Computed values

In2Al3P5 [C2], Sn substituting for In, 1 in 6 by r²SCAN+D3(BJ) => substitution energy E_sub 1.68 eV
L10 NbIr, indium incorporated on the niobium sublattice (In_Nb), 1 in 16 by PET-OMat-S (machine-learned potential) => substitution energy E_sub 0.90 eV
Ti4SnC2P [P-6m2], tantalum incorporated on the titanium sublattice (Ta_Ti) (site 2 of 2), 1 in 16 by DFT (r2SCAN) => substitution energy E_sub 0.48 eV
Sn5Ge7 [P3], As substituting for Ge (next to 1 Ge and 3 Sn), 1 in 21 by SCAN (remark: doubtful: it includes the strain energy of another functional's geometry) => substitution energy E_sub 0.10 eV
LaZnIn [P6_3mc], lead incorporated on the indium sublattice (Pb_In), 1 in 8 by r²SCAN+SOC (remark: doubtful: it includes the strain energy of another functional's geometry) => substitution energy E_sub 0.02 eV
ZrTaSe4 [P-3m1], bromine incorporated on the selenium sublattice (Br_Se) (next to 3 Ta), 1 in 16 by r²SCAN+D3(BJ) => substitution energy E_sub -0.63 eV
MgIrZn2 [I4/mmm], rhodium incorporated on the iridium sublattice (Rh_Ir), 1 in 9 by r²SCAN+rVV10+SOC (remark: doubtful: it includes the strain energy of another functional's geometry) => substitution energy E_sub -0.35 eV
Mg2AuSn [P4/mmm], silver incorporated on the gold sublattice (Ag_Au), 1 in 8 by hybrid DFT (HSE06) => substitution energy E_sub 0.71 eV
Sn2GeSeTe2 [P3m1], bismuth incorporated on the selenium sublattice (Bi_Se) (next to 6 Sn), 1 in 6 by DFT (PBEsol) => substitution energy E_sub 1.31 eV
Y2PtPd3In2 [P3m1], Pb substituting for In (next to 6 Pd), 1 in 8 by DFT (r2SCAN) => substitution energy E_sub 0.54 eV
Pb4Sn2Se5Te [P3m1], sodium incorporated on the lead sublattice (Na_Pb) (site 1 of 4), 1 in 12 by r²SCAN+rVV10 (remark: doubtful: it includes the strain energy of another functional's geometry) => substitution energy E_sub -0.81 eV
cubic zirconium carbide, cerium incorporated on the zirconium sublattice (Ce_Zr), 1 in 16 by DFT (LDA) (remark: doubtful: it includes the strain energy of another functional's geometry) => substitution energy E_sub 2.80 eV